Computed values

compound, symmetry, system, functional, ΔHf [eV atom⁻¹], measured
SiN2, I-4m2, -, r2SCAN meta-GGA, -0.20, -
Lu3GaC, Pm-3m, -, DFT (PBEsol), -0.55, -
MnCl2, "Pnnm, #58", -, r2SCAN+rVV10, -1.67, "MnCl2 (hexagonal, R-3m): formation enthalpy -481.3 kJ/mol"
SnC2, "P-3m1, #164", NSP calculation, r2SCAN meta-GGA, 0.14, -
Ti2AsF, I4/mmm, -, r2SCAN+rVV10, -1.60, -
CaMnO(SeO3), "Pnma, #62", -, r2SCAN+U, -1.98, -
CrC3O6, "R-3c, #167", -, r2SCAN+U+rVV10, -1.48, -
Ga5C4, "P-1, #2", -, r2SCAN meta-GGA, 0.08, -
Y2PdAs2, "P63/mmc, #194", -, r2SCAN meta-GGA, -1.49, -
CuCl2, "I-42d, #122", -, r2SCAN+U, -0.65, CuCl2 (C2/m): formation enthalpy -0.7604 eV/atom (298 K)
Cs8TeSe3, I4/mmm, -, r2SCAN meta-GGA, -1.27, -
Cr2ZnGe, P21/m, -, r2SCAN meta-GGA, 0.04, -